Formula & System & Functional & Remark & in-plane infrared intensity Ix + Iy per cell [km/mol] \\
\hline
otherwise H-terminated Si(110) & band of the scissor of SiH2 bonded to Cl and Si (one mode per cell) at the reacting site before the step SiH2Cl* → SiH* + HCl(g) (at two bonded surface atoms (Si-SiH2Cl and Si-H)), cell area 1.3 nm² & DFT (PBEsol) & not checked against measurements; rough, from few k-points & 230 \\